| Crystal | Case | Theory | Remark | Result |
|---|---|---|---|---|
| surface reaction Ru(TMM)(CO)(ads) → Ru(CO)(ads) + TMM(ads) on Ru(0001) | tmm: trimethylenemethane | RPBE//rev-vdW-DF2 | this method puts whole depositions too far uphill | energy change of the surface reaction, each species adsorbed on its own -0.07 eV |
| NO adsorbed on hydroxylated α-Al2O3(0001), with 15.3 bridging OH per nm² | coverage 0.73 per nm², intact | r2SCAN+rVV10 | - | E_def(surface) 0.01 eV; E(adsorbate in adsorbed geometry) − E(relaxed free adsorbate) 0.00 eV; ΔE_int of the deformed adsorbate and slab -0.31 eV; change in nonlocal dispersion energy on adsorption -0.11 eV; ΔZPE of adsorption 0.03 eV; highest harmonic ν̃ of the adsorbate 1885 cm-1 |
| gaseous BH(NH3) | name: amminehydridoboron | PBE0-D3(BJ)//ωB97X-D3(BJ) | a ground state's spin is unsure | S–T gap E_triplet − E_singlet (without ZPVE) -0.04 eV |
| reaction SiH4* → SiH3* + H* on Si-terminated CoSi2(111) precovered with 3.6 CO per nm² | lateral cell area: 1.12 nm² | harmonic transition-state theory on optB88-vdW//rev-vdW-DF2 | the same calculation in rev-vdW-DF2 missed its lab check on clean surfaces' barriers | log10 kf(200 °C) in s⁻¹ 4.2; log10 kf(300 °C) in s⁻¹ 5.5; log10 kf(400 °C) in s⁻¹ 6.4; 300 °C reverse rate constant per site at unit coverages, log10(k/s⁻¹) 4.1; log10 of the reactive uptake coefficient at 300 °C, excluding site blocking by the layer -5.7 |
| gas-phase dissociative ionization e⁻ + CoCl2(NCMe) → CoCl(NCMe)⁺ + Cl + 2 e⁻ | NCMe: acetonitrile | ωB97M-V//ωB97X-D3(BJ) | not checked against measurements | thermochemical threshold at 0 K 10.61 eV |
| fcc Al | Co_{Al} | GGA-PBEsol | this method missed its lab check | V_rel -13.1 Å3; formation energy sensitivity to equibiaxial tensile strain in the (111) plane, ∂E_form/∂ε 75 meV/%; strain derivative of the defect formation energy under uniaxial tension along [100] 20 meV/% |
| amorphous InGaZnO4 of low density (5.53 g/cm³) | hydroxyl's H at interstitial H (charge -1; with two electrons trapped on metals) | LAK on r2SCAN geometries | such values missed their lab check, which had only other elements; a learned potential made the glass; some sites may ionize in a larger cell; some sites aren't minima in HSE06; most sites include a lasting rearrangement of the glass; most sites are probably less stable than at charge +1 | size of the quadrupole coupling C_Q of ²H (mean over the 3 sites where its O is bonded to 3 In) 0.256 MHz; average absolute value of C_Q(²H) across the 4 O–H sites whose O has 1 In and 1 Ga bonded neighbors 0.216 MHz; size of the quadrupole coupling C_Q of ²H (mean over the 3 sites where its O is bonded to 1 In, 1 Ga and 1 Zn) 0.256 MHz; average absolute value of C_Q(²H) across the 3 O–H sites whose O has 1 In and 1 Zn bonded neighbors 0.264 MHz |
| SiF₄ adsorbed on fluorinated rutile TiO₂(110) with 5.2 terminal and 5.2 bridging F per nm² | associative (non-dissociative) adsorption at 0.87 nm⁻² | r2SCAN+rVV10 | not checked against measurements; depends on the slab's thickness; the surface is metastable, as it has a lower form | adsorption energy E_ads (negative = exothermic) -0.32 eV |